formula	case	functional	remark	result
bare α-quartz SiO2(0001), closed by siloxane bridges	surface Si atom (bonded to 4 O, and to O of the adsorbate; 0.3 Å below the adsorbate-free surface's top heavy atom) beside intact adsorbed AlMe2(OiPr), coverage 0.70 per nm²	HSE06 ΔSCF on r2SCAN+rVV10 geometries	its lab check passed, but had no case like this	core-level Si 2p3/2 binding energy (from the vacuum level of the adsorbate-free surface, calibrated to one measured line) 109.13 eV; core-level Si 2p3/2 binding-energy shift (relative to the substrate's own line) 0.10 eV
dimerized Ge(100) (2×1) fully covered by OH/H pairs, one per dimer, with the OH groups in line along one side of the row	Si atom (in Cl5Si2; bonded to 3 Cl and Si) of the adsorbed product of the step O-H* + Si2Cl6 → O-Si(SiCl3)Cl2* + HCl (SiCl3 = trichlorosilyl), coverage 0.78 per nm²	PBEsol ΔSCF on r2SCAN+rVV10 geometries	its lab check passed, but had no case like this; the product may have lower forms	core-level Si 2p3/2 binding energy (from the vacuum level of the adsorbate-free surface, calibrated to one measured line) 107.72 eV
non-crystalline HfO2 carrying 6.7 OH per nm² of surface	Si atom (bonded to F and 3 C) of intact adsorbed SiMe3F, coverage 0.84 per nm²	PBEsol ΔSCF on r2SCAN+rVV10 geometries	its lab check passed, but had no case like this; one small patch, and a learned potential made the glass	core-level Si 2p3/2 binding energy (from the vacuum level of the adsorbate-free surface, calibrated to one measured line) 106.48 eV
bare (10-10) β-Si3N4	surface Si atom (bonded to 3 N, and to C of the adsorbate; 0.5 Å above the adsorbate-free surface's top heavy atom; one of 2 alike) beside reacted InMe3 (split into CH3In (on N) and 2 × CH3 (on Si)), coverage 0.76 per nm²	r2SCAN ΔSCF on r2SCAN+rVV10 geometries	its lab check passed, but had no case like this; other products may be lower	core-level Si 2p3/2 binding energy (from the vacuum level of the adsorbate-free surface, calibrated to one measured line) 107.44 eV; core-level Si 2p3/2 binding-energy shift (relative to the substrate's own line) 0.05 eV; initial-state part of the Si 2p3/2 shift (relative to the substrate's own line) -0.10 eV; final-state (screening) part of the Si 2p3/2 shift (relative to the substrate's own line) 0.15 eV
clean wurtzite ZnO(10-10)	Si atom (in Cl2Si; bonded to 2 Cl, and to 2 O of the surface) of the adsorbed product of the step SiCl3* → SiCl2* + Cl* (earlier: Si2Cl6 dissociates at its bond to SiCl3; SiCl3 = trichlorosilyl), coverage 0.75 per nm²	r2SCAN ΔSCF on r2SCAN+rVV10 geometries	its lab check passed, but had no case like this; the product may have lower forms	core-level Si 2p3/2 binding energy (from the vacuum level of the adsorbate-free surface, calibrated to one measured line) 108.05 eV
Si0.5Ge0.5(100) slab with one Si-bound OH and one Ge-bound H per dimer, alternating between the two sides of the row	surface Si atom (bonded to H, Si and 2 Ge; 1.6 Å below the adsorbate-free surface's top heavy atom) beside reacted SiHCl3 (split into Cl3HOSi (with OH from the slab, with no bond to the surface) and H (on Si)), coverage 0.82 per nm²	r2SCAN ΔSCF on r2SCAN+rVV10 geometries	its lab check passed, but had no case like this; one random arrangement of the alloy; other products may be lower	core-level Si 2p3/2 binding energy (from the vacuum level of the adsorbate-free surface, calibrated to one measured line) 103.78 eV; core-level Si 2p3/2 binding-energy shift (relative to the substrate's own line) 0.15 eV; initial-state part of the Si 2p3/2 shift (relative to the substrate's own line) -0.09 eV; final-state (screening) part of the Si 2p3/2 shift (relative to the substrate's own line) 0.24 eV
bare NiSi(010), in the setting Pnma, whose b is the shortest axis	Si atom (bonded to 2 F, and to 2 Si of the surface) of intact adsorbed SiF2, coverage 0.89 per nm²	RPBE ΔSCF on r2SCAN+rVV10 geometries	its lab check passed, but had no case like this; the thin slab distorts; the surface is metastable, as it has a lower form; at best metastable, as a reacted form is lower	core-level Si 2p3/2 binding energy (from the Fermi level, calibrated to one measured line) 100.96 eV; core-level Si 2p3/2 binding-energy shift (relative to the substrate's own line) 1.29 eV